We ran r²SCAN on the Th5Rh2 (311) surface (C2/c) and found that its E_vac − E_F is 3.3 eV. We ran LDA on the (311) surface of NaLaPb2 (P4/mmm) and found that its E_vac − E_F is 3.2 eV.